DFT results

| crystal | space group | method | shear modulus [GPa] | Young's modulus [GPa] | observed |
|---|---|---|---|---|---|
| Rh2In3 | P-3m1 | r2SCAN | 47 | 126 | - |
| Hf2Ti3Ge4 | Pnma | r2SCAN | 95 | 234 | - |
| BaIn2F8 | C2/m | r2SCAN | 37 | 100 | - |
| Na3CaTbMo4O16 | P-1 | r2SCAN | 24 | 61 | - |
| trirutile magnesium bismuthate | - | r2SCAN | 70 | 181 | - |
| Ca3V5O12 | R-3c | r²SCAN+U | 62 | 162 | - |
| SrSn3 | R-3m | PBEsol | 20 | 51 | - |
| ThAsS | P4/nmm | r2SCAN | 53 | 136 | - |
| Ba6ThO8 | Fm-3m | r2SCAN | 37 | 94 | - |
| NiSi | Pmmn | r2SCAN | 81 | 212 | NiSi (Pnma): Young's modulus = 132 GPa (average for polycrystalline thin film) |
| La2SnSe5 | Pbam | r²SCAN+rVV10 | 33 | 86 | - |
| Mg3CuZn2Sn3 | P3m1 | r2SCAN | 40 | 99 | - |
| LiNi3O4 | P-1 | r2SCAN | 88 | 225 | - |
| ZrMn6GaGe5 | P-6m2 | r2SCAN | 105 | 252 | - |
| ordered In0.125Ga0.875N | Cm | r2SCAN | 102 | 260 | - |
| TaSn2 | Fddd | r2SCAN | 53 | 137 | - |